First-principles data

PBE+D3(BJ) run on Ga2AlN2P (P3m1) finished: density of states within about 0.4 eV of the Fermi energy = 0.064 states/eV per atom
AM05 run on GeSi5N8 (R-3m, #166), neutral nitrogen vacancy (V_N) (next to 4 Si), vs. pure elements, 28 atoms/cell (remark: doubtful: it includes the strain energy of another functional's geometry) finished: formation energy = 5.40 eV